## LiNb3O8 [C2/c]
DFT (PBEsol) results
transverse speed of sound in a polycrystal: 3.349 km/s
elastic Debye temperature: 492.8 K